| formula | space group | method | real part of the dielectric function at 633 nm | imaginary part of the dielectric function at 633 nm |
|---|---|---|---|---|
| PdTe2 | Cmc21 | r²SCAN+rVV10 | -10 | 31 |
| Sc4RhCu2In intermetallic | R-3m, #166 | r2SCAN meta-GGA | -0.20 | 12 |
| lanthanum rhodium silicide LaRhSi2 | R-3m, #166 | r2SCAN meta-GGA | 1.8 | 11 |
| Ba2Sr3InAl5 intermetallic | P-6m2, #187 | r2SCAN meta-GGA | 1.6 | 17 |
| LaAlBi2 intermetallic | P6/mmm, #191 | r²SCAN+rVV10 | -1.3 | 19 |
| Y5Ir2Sb | I4/mcm | r2SCAN meta-GGA | 3.8 | 15 |
| Ir3Ge2P2 | P21/c, #14 | r2SCAN meta-GGA | 9.0 | 16 |
| Zr5GeBi2 | Pbam, #55 | r2SCAN meta-GGA | 2.9 | 19 |
| barium indium antimonide BaIn2Sb | P4mm, #99 | r²SCAN+rVV10 | 11 | 17 |
| strontium zinc germanide SrZn2Ge2 | P4/nmm, #129 | r2SCAN meta-GGA | 13 | 17 |
| strontium palladium tin silicide Sr2Pd4SnSi3 | P-4m2, #115 | r2SCAN meta-GGA | -11 | 11 |
| yttrium copper phosphide Y2CuP | Amm2, #38 | r2SCAN meta-GGA | 2.4 | 12 |
| Mg2Ti2Ir3 intermetallic | R-3m, #166 | r2SCAN meta-GGA | 3.6 | 16 |
| Ti3Ni2IrGa3 intermetallic | P-62m, #189 | r2SCAN meta-GGA | 15 | 29 |
| LaIrPtGa5 intermetallic | Imm2, #44 | r2SCAN meta-GGA | -2.3 | 22 |
| ScZrZn intermetallic | Cmcm, #63 | r2SCAN meta-GGA | -6.4 | 16 |